Crystal; Case; Method; Remark; Arrhenius activation energy of the reaction from the adsorbed state (250 °C) [eV]; Log10 of the rate constant of the reaction from the adsorbed state in s⁻¹ (250 °C); Log10 of the reverse rate constant in s⁻¹ (250 °C); Arrhenius activation energy of desorption of the gaseous product (250 °C) [eV]; Log10 of the rate constant of desorption of the gaseous product in s⁻¹ (250 °C); Log10 of the reaction probability per collision (250 °C)
amorphous HfO2 with 6.7 OH/nm²; "reaction O-H* + InMe3 → O-InMe2* + CH4 (InMe3 = trimethylindium) at a full inhibitor layer of butanethiol (bound by BuSH + OH* → C4H9S* + H2O; 3.3 per nm²), supercell area 1.19 nm², p_gas = 10 Pa"; transition-state theory on HSE06-D3(BJ)//r2SCAN+rVV10; "not checked against measurements; one patch of a glass that a learned potential made; with estimated vibrations"; 0.72; 6.3; -6.5; 0.04; 12.5; -3.7